{"formula": "RbPbIrH6", "sg": "F-43m", "xc": "HSE06 hybrid DFT", "calculated minimum vertical band gap [eV]": 3.215}